Simulation summary

[HSE] NiCuAl in Cmcm, (010) surface plane, 17.6 Å thick: calculated bandgap = 0.00 eV